When a full inhibitor layer of butylphosphonic acid (bound by BuPO3H2 → PC4H10O3* + H*) on bare C54-TiSi2(001) (1.57 nm² cell, 3.8 molecules per nm²) is calculated with r2SCAN+rVV10 (remark: sensitive to the site; some protons have moved; the slab has a lower form), the mean O-Ti bond length to the surface is 1.99 Å, the mean O-Si bond length to the surface is 1.73 Å, the mean Bader (QTAIM) charge of a molecule's largest adsorbed fragment is -0.76 e and the change in the cell's dipole moment from the uninhibited surface (positive if its positive end points outward) is 0.33 e Å.